vdW-DF2 run on ScGaAl2N4 [Pmm2], +1.5% equibiaxial strain in (001) finished: energy relative to the unstrained cell = 3.517 meV/atom, mean in-plane stress, positive in tension = 3.013 GPa
PET-OMat-S (machine-learned potential) run on CsAcSeTe [R3m], -2.4% uniaxial strain along [0001] finished: energy relative to the unstrained cell = 2.376 meV/atom, uniaxial stress, positive in tension = -0.740 GPa
PET-OMAD-S (machine-learned potential) run on RuPt2Al4 [R-3m], -2% uniaxial strain along [0001] finished: energy relative to the unstrained cell = 4.588 meV/atom, uniaxial stress, positive in tension = -5.022 GPa
GGA-PBEsol run on ScInGa2N4 [P2/m], [001] axis strained uniaxially by +3% finished: energy relative to the unstrained cell = 7.702 meV/atom, uniaxial stress, positive in tension = 7.860 GPa
r²SCAN run on ilmenite-type zinc metasilicate [R-3], [1-100] axis strained uniaxially by -0.75% finished: energy relative to the unstrained cell = 0.566 meV/atom, uniaxial stress, positive in tension = -2.671 GPa
r²SCAN+D3(BJ)-ATM run on Ba2Cu2STeSe [Cm], -1% biaxial strain in the (001) plane finished: energy relative to the unstrained cell = 1.244 meV/atom, mean in-plane stress, positive in tension = -0.788 GPa
MACE-MPA-0 (machine-learned potential) run on YScGe2O7 [C2], -0.8% equibiaxial strain in (001) finished: energy relative to the unstrained cell = 0.995 meV/atom, mean in-plane stress, positive in tension = -1.484 GPa
PET-OMat-S (machine-learned potential) run on Mg2SeTe [R-3m], under uniaxial strain of +1% in the [1-100] direction, other dimensions fixed finished: energy relative to the unstrained cell = 0.709 meV/atom, uniaxial stress, positive in tension = 0.957 GPa